When Ruddlesden-Popper distrontium stannate [I4/mmm] is calculated with DFT-r2SCAN, the ΔEf is -2.64 eV atom⁻¹. We ran DFT-r2SCAN on RuAl2O6 [P-31m] and found that its ΔEf is -2.16 eV atom⁻¹.